Simulation summary

With HSE06 on r²SCAN geometries, we obtain for a Zn atom (bonded to 4 O; 2.81 Å from the defect) at an O vacancy with one H 2.6 Å away (charge -1; as H on metal; the missing O was bonded to 1 Ga and 3 Zn; the metals nearest to the vacant site are Ga at 1.5 Å, Zn at 1.7 Å, Zn at 1.8 Å, Zn at 3.0 Å and Ga at 3.3 Å) in In-Ga-Zn oxide (amorphous, 1:3:2 metal atomic ratio) (remark: such values missed their lab check; a learned potential made the glass; metals trap two of the electrons, and in HSE06 such forms are almost never as stable as charge +1) a quadrupole coupling C_Q of ⁶⁷Zn of 40.3 MHz.

Calculations on B incorporated interstitially just under the mixed Al–Rh termination of RhAl(110) (1.3 B atoms/nm², lowest-energy site within 2.15 Å below the surface) with rev-vdW-DF2 yield a largest displacement of a host atom of 1.19 Å and a strain energy of the host lattice of 1.62 eV.

With ωB97M-V//ωB97X-D3(BJ), we obtain for the gas-phase formation of SiHI₃ and AlHI₂ from SiH₂I₂ and AlI₃ via ligand exchange a Eckart tunneling factor at the highest transition state (100 °C) of 1, a Eckart tunneling factor at the highest transition state (200 °C) of 1, a Eckart tunneling factor at the highest transition state (300 °C) of 1 and a Eckart tunneling factor at the highest transition state (400 °C) of 1.

With r²SCAN+rVV10, we obtain for the reaction Si-O + HBr → Si-Br + H-O of one molecule with one Si-O bond in amorphous SiOₓ with x = 1.75 (modelled as Si40O70) (at one 1.63 Å bond picked for a low transition state, with the attacked Si bonded to 3 O and 1 Si, and the leaving O to 2 Si at an angle of 129° to the bond, with the molecule beside it, before it reacts) (remark: the glass is a bond-switching model) a distance from the attacked Si to the leaving O of 1.64 Å, a distance from the attacked Si to the molecule's Br of 3.83 Å, a distance from the molecule's Br to the transferred H of 1.43 Å and a distance from the leaving O to the transferred H of 3.09 Å.

Calculations on an O atom (bonded to 3 Ga at 1.80 to 2.10 Å) in amorphous In-Ga oxide (In:Ga = 1:5) (defect-free, quenched sample 4) with LAK on r²SCAN geometries (remark: such values missed their lab check; a learned potential made the glass; the sign means little, as η is near 1) yield a quadrupole coupling C_Q of ¹⁷O of 4.53 MHz.

With GGA-PBEsol, we obtain for the Ru(0001)/bcc Ta(110) CSL heterointerface containing Zr (1 solute per 0.76 nm², 6:5 surface unit cell match, twist angle 19.5°, Ta strain 0.2% and -1.8%) (remark: the same calculation in r2SCAN missed its lab check; an idealized interface, with no sites tried inside the Ta; the conductor would break within itself first) a Rice-Wang change in the work of separation per solute atom (negative if embrittling) (solute on the Ru fracture surface) of -1.20 eV.

Calculations on the second transition state in the aqueous cleavage of the Si-O bond of Si(CH2CH2CF3)(OH)2-OSiH3 (a cluster model of a low-k film or a silane's monolayer) by HF with H3O⁺ (3 further explicit waters, etchant at 1 mol/L, its parts already together, associative path; at this point: H transfer) with B3LYP-D4/C-PCM yield a Si-O distance (bond to the leaving group) of 1.836 Å and a magnitude of the imaginary frequency of 429 cm-1.

With PBEsol ΔSCF on r²SCAN+rVV10 geometries, we obtain for an F atom (bonded to B, and to Hf of the surface) of intact adsorbed BF3 on F-terminated m-HfO₂(1̄11) (18.3 F nm⁻²) (adsorbate coverage of 0.76 per nm²) (remark: its lab check passed, but had no case like this; the surface is metastable, as it has a lower form; a bond of the surface opens) a core-level F 1s binding energy (from the vacuum level of the adsorbate-free surface, calibrated to one measured line) of 693.23 eV.

Calculations on the aqueous equilibrium [Mn(C2H8N2)(H2O)4]²⁺ ⇌ [Mn(C2H8N2)(OH)(H2O)3]⁺ + H⁺ (ligand, in any protonation state: ethylenediamine) with PBE0-D3(BJ)/SMD//B3LYP-D4 with 12 explicit outer waters (remark: the same calculation in ωB97M-V/SMD missed its lab check; the method's mean absolute error on like measurements is 2.2 log units; a structure keeps a stray imaginary mode) yield a pKa at 25 °C of 6.9.

With r²SCAN, we obtain for an In atom (bonded to 5 O; to 6 O without the defect; 2.72 Å from the defect) at interstitial H (charge -1; as a hydroxyl; nearest metals Ga at 2.3 Å, In at 2.7 Å, In at 2.8 Å, In at 2.9 Å and In at 3.1 Å) in a-InGaO (In:Ga = 3:1) (remark: not checked against measurements; a learned potential made the glass; metals trap two of the electrons, and in HSE06 such forms are almost never as stable as charge +1; includes a lasting rearrangement of the glass; without the cell's charged background, about 0.2 eV higher per unit of positive charge; with the core hole its sign may differ) an initial-state In 1s binding-energy shift (relative to its element's mean in the defect-free film) of 0.29 eV and an initial-state In 1s binding-energy shift (relative to the same atom without the defect) of 0.16 eV.

Calculations on the reaction in which HF₂⁻, accompanied by NH₄⁺, splits the Si–N bond of the silicon nitride model fragment Si(NH₂)₂(OH)-NH₂ in an aqueous medium (associative reaction path, 1 M etchant as a preformed complex, 3 added explicit waters) with LC-ωPBE-D3(BJ)/SMD//B3LYP-D4 (remark: this method missed its lab check) yield a Gibbs energy of the reactant complex relative to the separated reactants (25 °C) of -8.3 kJ/mol, a Gibbs energy of the first transition state relative to the separated reactants (Si-F forms, 25 °C) of 14.7 kJ/mol, a Gibbs energy of the intermediate relative to the separated reactants (adduct, 25 °C) of -36.8 kJ/mol, a Gibbs energy of the second transition state relative to the separated reactants (Si-N breaks, 25 °C) of -10.1 kJ/mol and a Gibbs energy of the product complex relative to the separated reactants (25 °C) of -98.8 kJ/mol.

With r²SCAN+rVV10, we obtain for an N atom (bonded to 3 C and Al) of intact adsorbed AlH3(NMe3) on α-Al₂O₃ (0001) (hydroxylated, bridging OH: 15.3 nm⁻²) (adsorbate coverage of 0.73 per nm²) a bond length N-C of 1.47 Å, a bond length N-Al of 2.22 Å and a height above the adsorbate-free surface's top heavy atom of 4.3 Å.

With PBE0-D3(BJ) on r²SCAN+rVV10 geometries, we obtain for the reaction Hf-O + H2S → Hf-SH + H-O of one molecule with one Hf-O bond in glassy HfSiO₄ (local geometry of one bond selected for a low transition state: length 2.09 Å, Hf–O–Hf angles involving it 97° and 151°, 6 O nearest neighbours at the attacked Hf, 3 Hf at the leaving O) (remark: barely checked against measurements; a learned potential made the glass; other bonds change too; probably about 0.2 eV too low, to judge by coupled cluster on molecules; the search is unsure in glasses with a metal; the attacked bond doesn't fully break) a transition-state energy (relative to the free gas and the empty glass) of -0.27 eV and an activation barrier (from the molecule's lowest state beside the bond) of 0.84 eV.

With PBEsol + Kubo-Greenwood, we obtain for randomly placed P atoms on Al sites in Al3Sc (Pm-3m) (5.8 per 100 lattice sites, or 8% of the Al sites, atoms at rest, averaged over directions) a residual resistivity of 40.1 μΩ cm and a residual resistivity per defect concentration of 7.0 μΩ cm per % of sites.

With GGA-PBEsol, we obtain for the band of the O-H stretch of weakly hydrogen-bonded OH bonded to Si (the higher in wavenumber of 2 such; 2 modes per cell) at the reacting site before the step O-SiMe3* + AlCl3 → O-AlCl2* + SiMe3Cl (earlier: SiMe3(NMe2) binds at O-H and loses NMe2 as HNMe2) on α-cristobalite SiO₂(101) with a single-silanol density of 4.9 nm⁻² (in-plane cell area of 1.6 nm²) (remark: not checked against measurements; rough, from few k-points) an infrared intensity (per cell, summed over both in-plane directions) of 920 km/mol.

Calculations on Sb-doped 4H-SiC (P6₃mc, 0.781% of C sites substituted, 3.8×10²⁰ cm⁻³) (charge-neutral periodic doping, hexagonal site bonded to 4 silicon atoms, cell fixed to the undoped r2SCAN lattice, dopant site symmetry 3m, no spin-orbit interaction) with LAK on r²SCAN geometries (remark: not checked against measurements; another form is close in energy, and other methods may prefer it; its carriers are neither clearly free nor bound; the valence band edge is ill-defined) yield a calculated mean energy of the Sb p level in the gap (above the valence band edge) of 0.10 eV, a calculated bottom of the Sb p level in the gap (above the valence band edge) of -0.15 eV, a calculated top of the Sb p level in the gap (above the valence band edge) of 0.33 eV, a filling of the Sb p level in the gap of 100 % and a share on Sb of the Sb p level in the gap of 27 %.

Calculations on a Fe–O defect pair (Fe_Ga–O_N) in wurtzite gallium mononitride (charge +1, spin 5/2, about Cs symmetry, nucleus: Ga with 4 N at 1.94 to 1.95 Å, 3.2 Å from the atom with the most spin) with r²SCAN on HSE06 geometries yield a quadrupole coupling eQVzz/h of ⁶⁹Ga of -3.75 MHz and a net spin on the atom (in its Voronoi cell) of 0.013 electrons.

Calculations on an O atom (of a hydroxyl; neighbours Zn at 2.04 Å (which has 4 O), In at 2.16 Å (6 O), Zn at 2.20 Å (5 O); H at 0.974 Å; 0.97 Å from the defect) at interstitial H (charge +1; as a hydroxyl; nearest metals Zn at 2.4 Å, Zn at 2.5 Å, Zn at 2.5 Å, In at 2.6 Å and Zn at 2.6 Å) in a-InZnO (In:Zn = 1:2) (spectrum broadened by 1 eV, photon energies calibrated using the experimental ZnO peak) with r²SCAN with a full core hole (remark: such values missed their lab check; a learned potential made the glass) yield an onset of the O K-edge absorption (where the cross-section reaches 0.25 Mb) of 533.69 eV, a centroid of the O K-edge absorption (over 528 to 548 eV) of 539.40 eV, a peak energy of the O K-edge absorption (1st of 2 peaks) of 535.7 eV and a peak energy of the O K-edge absorption (2nd of 2 peaks) of 541.2 eV.

With rev-vdW-DF2, we obtain for H at the Cu(111)/h-BN interface (coherent, 2 BN layers) (Γ = 1/0.66 atoms/nm², 1:1 interface supercell, twisted by 0°, BN lattice strained 0.7% and 0.7%) (remark: the same calculation in r2SCAN missed its lab check; an idealized interface, with no sites tried inside the BN) a Rice-Wang change in the work of separation per solute atom (negative if embrittling) (solute on the Cu fracture surface) of -0.09 eV.

With RPBE ΔSCF on r²SCAN+rVV10 geometries, we obtain for a Cl atom (in Cl2Mo; bonded to Mo) of reacted MoCl5 (split into Cl2Mo (on Ta) and 3 × Cl (on Ta)) on bare θ-TaN(0001), ending in Ta (adsorbate coverage of 1.12 per nm²) (remark: its lab check passed, but had no case like this; the surface is metastable, as it has a lower form; other products may be lower) a core-level Cl 2p3/2 binding energy (from the Fermi level, calibrated to one measured line) of 197.96 eV.

Calculations on a Be–Li defect pair (Be_Ga–Liᵢ) in β-gallium sesquioxide (C2/m) (charge +1, spin 1/2, on the Ga site with 4 O at a mean 1.84 Å, about Cs symmetry, nucleus: Ga with 5 O at 1.82 to 1.99 Å and 1 Li at 2.36 Å, 2.35 Å from the atom with the most spin) with HSE (remark: the isotropic part lacks core polarization) yield an isotropic ⁶⁹Ga hyperfine coupling a of -89.6 MHz and an axial ⁶⁹Ga hyperfine coupling b (A∥ = a + 2b) of 2.30 MHz.

Calculations on the bond-breaking step HCOOH* → HCOO* + H* on oxygen-precovered ruthenium (0001), 5.9 O nm⁻² (in-plane cell area 1.02 nm²) with RPBE//rev-vdW-DF2 (remark: not checked against measurements) yield a reaction energy (each species adsorbed separately) of -0.25 eV.

With LDA on r²SCAN+rVV10 geometries, we obtain for a Wulff-shaped particle of α-PbO2-type (Pbcn) GeO2 (μ_H2O − E_H2O(gas) = -1.0 eV at 0 K, bulk plus surface energy terms only) (remark: the same calculation in r2SCAN+rVV10 missed its lab check; rough under about 2 nm) an equivalent sphere diameter below which it is more stable than the rutile (P42/mnm) phase (at that phase's density) of 1.5 nm.

Calculations on a V_O–F complex near the Si(001)/HfO₂ interface (in amorphous HfO₂, 1.1 Å from interface 1, where the upper (001) face of Si meets HfO₂) with r²SCAN (remark: one site in one model; one charge is only metastable; includes a wider rearrangement of the stack; the same calculation in HSE06 missed its lab check) yield a transition level above valence band of Si (+1/0) of 1.46 eV and a transition level above valence band of Si (0/-1) of -0.01 eV.

With transition-state theory on r²SCAN+rVV10, we obtain for one H2O molecule in amorphous Na2Si2O5 (at one cell's bottleneck, in a ring of 1 Na, 5 Si and 6 O atoms, centred 2.21 Å from the nearest atom of the undisturbed glass, closest contact H to O 1.58 Å) (remark: not checked against measurements; a learned potential made the glass; for the intact gas, which may also react with the glass; a lower path may be missing; uncertain by an order of magnitude or more; a real film may be far more permeable) a log10 of the permeability in mol/(m s Pa) (that cell's, dilute gas, 200 °C) of -17.5 and a log10 of the permeability in mol/(m s Pa) (that cell's, dilute gas, 400 °C) of -17.1.

Calculations on an O atom (bonded to 3 In and 1 Ga at 1.91 to 2.44 Å) in In-Ga-Zn oxide (amorphous, 2:3:1 metal atomic ratio) (defect-free, melt-quenched sample 8) with LAK on r²SCAN geometries (remark: such values missed their lab check; a learned potential made the glass) yield a quadrupole coupling C_Q of ¹⁷O of 2.96 MHz.

Calculations on the elementary step Al(N(CH₃)₂)2I(ads) → Al(N(CH₃)₂)2(ads) + I(ads) on η2-CuAl(001) with Al/Cu termination, axes ordered b < c < a with harmonic transition-state theory on rev-vdW-DF2 (remark: this method missed its lab check on barriers) yield a log10 of the forward rate constant in s⁻¹ (200 °C) of 6.4, a log10 of the forward rate constant in s⁻¹ (300 °C) of 7.6, a log10 of the forward rate constant in s⁻¹ (400 °C) of 8.4, a log10 of the backward rate constant in s⁻¹ (300 °C, per site at unit coverages) of 6.6 and a log10 of the reaction probability per collision from the gas (300 °C) of 0.0.

Calculations on cubic BAs (boron monoarsenide) (F4̄3m) (pure shear stress on the (001) plane in the [110] direction) with GGA-PBEsol (remark: not checked against measurements) yield an engineering shear strain at the peak stress of 28 %.

With r²SCAN, we obtain for an In atom (bonded to 5 O and 1 H; to 6 O without the defect; 1.99 Å from the defect) at an O vacancy holding two H (charge 0; as two H on metals; the missing O was bonded to 4 In; nearest metals In at 2.1 Å, In at 2.2 Å, In at 2.4 Å, In at 2.6 Å and In at 3.8 Å) in In-Ga-Zn oxide (amorphous, 3:1:1 metal atomic ratio) (remark: not checked against measurements; a learned potential made the glass; the structure isn't a minimum in HSE06; with the core hole its sign may differ) an initial-state In 1s binding-energy shift (relative to its element's mean in the defect-free film) of 0.35 eV and an initial-state In 1s binding-energy shift (relative to the same atom without the defect) of 0.32 eV.

Calculations on the reaction SiCH3* → CH3* + Si* on Co/Si-terminated CoSi(100) precovered with 6.8 N per nm² (1.17 nm² cell) with harmonic transition-state theory on RPBE//rev-vdW-DF2 (remark: the surface itself rearranges; the layer rearranges into a lower form than its reference; the layer has a lower arrangement that the search missed; counts from the reactant's rearranged layer; may include a further rebuilding of the surface) yield a log10 of the forward rate constant in s⁻¹ (200 °C) of 0.8, a log10 of the forward rate constant in s⁻¹ (300 °C) of 2.8 and a log10 of the forward rate constant in s⁻¹ (400 °C) of 4.3.

Calculations on substitutional Si on the O site in rhombohedral barium metatitanate (under the most favourable growth conditions for the dopant, Δμ_Si = -0.73 eV and Δμ_O = -5.09 eV relative to the elemental phases) with r²SCAN with HSE06 band edges (remark: not checked against measurements) yield a formation energy with Fermi level at valence band top (charge +4) of -8.24 eV, a formation energy with Fermi level at valence band top (charge +3) of -4.75 eV, a formation energy with Fermi level at valence band top (charge +2) of -1.89 eV, a formation energy with Fermi level at valence band top (charge +1) of 2.01 eV and a formation energy with Fermi level at valence band top (charge 0) of 5.32 eV.

Calculations on aqueous Si-N scission with HF₂⁻ as the etching species (SiF₃-NHSi(CH₃)₃ cluster for SiCN) (3 additional explicit water molecules, 1 M etchant, associative mechanism) with ωB97M-V/C-PCM//B3LYP-D4 (remark: this method missed its lab check; ωB97M-V's Si-N barriers are far below those from measured etch rates) yield a Gibbs energy barrier at 25 °C (largest rise from the reactants or any minimum reached first) of 35.4 kJ/mol and a log10 of the Eyring rate per bond in s⁻¹ (25 °C, 1 mol/L of etchant) of 6.6.